Computed values

We ran MS-PBEl on SrZn2GeSi [I4mm] and found that its density of states within about 0.2 eV of the Fermi level is 0.190 states/eV per atom.
We ran r²SCAN on RbAuS [P-6m2] (on the lattice of RbAgS) and found that its density of states within about 0.2 eV of the Fermi level is 0.062 states/eV per atom.
When YHf2N3 [P-3m1] (-1% uniaxial strain parallel to [0001]) is calculated with r2SCAN+D3(BJ)-ATM, the density of states within about 0.2 eV of the Fermi level is 0.237 states/eV per atom, the energy relative to the unstrained cell is 1.478 meV/atom and the uniaxial stress, positive in tension is -3.869 GPa.
We ran r²SCAN on Ti2TaSn [Cmcm] and found that its density of states within about 0.2 eV of the Fermi level is 0.804 states/eV per atom.
When ZrNbCN [P2_1/m] is calculated with r2SCAN+D3(BJ)-ATM, the density of states within about 0.2 eV of the Fermi level is 0.318 states/eV per atom.
We ran OFR2 on ZrNi2Si2 [I4/mmm] and found that its density of states within about 0.2 eV of the Fermi level is 0.580 states/eV per atom.
We ran r²SCAN on IrRhZnGa [F-43m] ((110) plane strained biaxially by -1.5%) and found that its density of states within about 0.2 eV of the Fermi level is 0.232 states/eV per atom, its mean Fermi velocity is 9.567 10⁵ m/s, its energy relative to the unstrained cell is 8.043 meV/atom and its mean in-plane stress, positive in tension is -6.603 GPa.
When Hf2TaSe4Te2 [P3m1] (-1% uniaxial strain parallel to [1-100]) is calculated with DFT-LDA, the density of states within about 0.2 eV of the Fermi level is 0.394 states/eV per atom.
We ran GGA-PBEsol on NiRu2Al3 [P-3m1] and found that its density of states within about 0.2 eV of the Fermi level is 0.234 states/eV per atom, its Drude plasma energy (mean over directions) is 5.007 eV, its Drude plasma energy (in the basal plane) is 5.213 eV, its Drude plasma energy (along c) is 4.566 eV, its resistivity times mean free path, ρλ (mean over directions) is 14.81 10⁻¹⁶ Ω m² and its resistivity times mean free path, ρλ (in the basal plane) is 13.85 10⁻¹⁶ Ω m².
We ran HSE on TiTaN [P4/nmm] and found that its density of states within about 0.2 eV of the Fermi level is 0.308 states/eV per atom.
We ran r²SCAN on ordered Hf0.5Ti0.5Ru [P4/mmm] (keeping the HfRu2In lattice) and found that its density of states within about 0.2 eV of the Fermi level is 0.214 states/eV per atom, its mean Fermi velocity is 6.526 10⁵ m/s, its Drude plasma energy (mean over directions) is 4.047 eV, its Drude plasma energy (in the basal plane) is 4.081 eV, its Drude plasma energy (along c) is 3.978 eV and its resistivity times mean free path, ρλ (mean over directions) is 21.23 10⁻¹⁶ Ω m².
We ran r²SCAN on AlWO4 [Cmmm] and found that its density of states within about 0.2 eV of the Fermi level is 0.155 states/eV per atom.
We ran r²SCAN on Zr2BiSb [R3m] (-1.5% uniaxial strain parallel to [0001]) and found that its density of states within about 0.2 eV of the Fermi level is 0.284 states/eV per atom, its mean Fermi velocity is 2.930 10⁵ m/s, its energy relative to the unstrained cell is 1.319 meV/atom and its uniaxial stress, positive in tension is -1.104 GPa.
When Mg2GaSi [Amm2] (-1.5% uniaxial strain parallel to [100]) is calculated with HSE, the density of states within about 0.2 eV of the Fermi level is 0.155 states/eV per atom, the mean Fermi velocity is 10.49 10⁵ m/s, the energy relative to the unstrained cell is 1.617 meV/atom and the uniaxial stress, positive in tension is -1.885 GPa.
We ran HSE06+D3(BJ) on V2MoTe6 [C2/m] (-0.75% uniaxial strain parallel to [010]) (remark: doubtful) and found that its density of states within about 0.2 eV of the Fermi level is 0.235 states/eV per atom.
We ran rMS-RPBEl on CaCu4In [F-43m] and found that its density of states within about 0.2 eV of the Fermi level is 0.478 states/eV per atom.
When CaSc2Au3 [P4/mmm] (keeping the CaY2Au3 lattice) is calculated with WC, the density of states within about 0.2 eV of the Fermi level is 0.778 states/eV per atom.
When Ca3MgO [Pm-3m] (keeping the Ba3MgO lattice) is calculated with MS0, the density of states within about 0.2 eV of the Fermi level is 0.458 states/eV per atom.
We ran GGA-PBEsol on YPd2Al3 [P6/mmm] and found that its density of states within about 0.2 eV of the Fermi level is 0.422 states/eV per atom, its shear modulus (Hill average) is 70.14 GPa, its Young's modulus (Hill average) is 177.0 GPa, its elastic constant C11 is 201.4 GPa, its elastic constant C12 is 70.49 GPa and its elastic constant C13 is 80.58 GPa.
When HfTi3CN3 [Pm-3m] is calculated with HSE, the density of states within about 0.2 eV of the Fermi level is 0.300 states/eV per atom, the shear modulus (Hill average) is 198.3 GPa, the Young's modulus (Hill average) is 485.8 GPa, the elastic constant C11 is 583.2 GPa, the elastic constant C12 is 149.6 GPa and the elastic constant C44 is 186.9 GPa.
When ZrTe [Fm-3m] is calculated with DFT-LDA, the density of states within about 0.2 eV of the Fermi level is 0.979 states/eV per atom, the mean Fermi velocity is 5.895 10⁵ m/s and the energy relative to the P-6m2 structure is 432.5 meV/atom.
When corundum divanadium trioxide ((10-10) plane strained biaxially by -2%) is calculated with vdW-DF-cx, the density of states within about 0.2 eV of the Fermi level is 0.367 states/eV per atom, the spin polarisation near the Fermi level is 36.60 % and the largest spin moment on one atom is 0.960 μB. Experimentally, unstrained V2O3 (R-3c) has an ordered moment of 1.2 μB (for V).
We ran r²SCAN on HfTa2AlC4 [Pmmm] and found that its density of states within about 0.2 eV of the Fermi level is 0.188 states/eV per atom.
When NbRuCo2 [P4/mmm] (+4.5% [001]/[110] shear strain) is calculated with r2SCAN+rVV10, the density of states within about 0.2 eV of the Fermi level is 0.936 states/eV per atom, the mean Fermi velocity is 3.467 10⁵ m/s, the energy relative to the unstrained cell is 14.05 meV/atom and the shear stress is 7.930 GPa.
We ran GGA-PBEsol on CsCl-type PdCu and found that its density of states within about 0.2 eV of the Fermi level is 1.016 states/eV per atom, its mean Fermi velocity is 2.963 10⁵ m/s, its Drude plasma energy (mean over directions) is 5.966 eV and its resistivity times mean free path, ρλ (mean over directions) is 8.585 10⁻¹⁶ Ω m².
We ran AM05 on α′-Ag3In (+1% uniaxial strain parallel to [111]) and found that its density of states within about 0.2 eV of the Fermi level is 0.295 states/eV per atom and its mean Fermi velocity is 12.20 10⁵ m/s.
When MoIr2Al [P4/mmm] (keeping the MoNi2Al lattice) is calculated with SCAN+rVV10, the density of states within about 0.2 eV of the Fermi level is 0.247 states/eV per atom and the mean Fermi velocity is 8.119 10⁵ m/s.
When BiPTe [C2/m] (at 1 GPa) is calculated with rVV10, the density of states within about 0.2 eV of the Fermi level is 0.513 states/eV per atom.
When Pt2AgCu5 [I4/mmm] is calculated with vdW-DF-cx, the density of states within about 0.2 eV of the Fermi level is 0.370 states/eV per atom.
We ran DFT-LDA on TaB2 [Pmmn] and found that its density of states within about 0.2 eV of the Fermi level is 0.501 states/eV per atom.
When V5Pb [Cmmm] is calculated with DFT-LDA, the density of states within about 0.2 eV of the Fermi level is 0.938 states/eV per atom.
When Cu3Au-type TaIr3 (under an applied pressure of 4 GPa) is calculated with HSE, the density of states within about 0.2 eV of the Fermi level is 0.212 states/eV per atom and the mean Fermi velocity is 8.588 10⁵ m/s.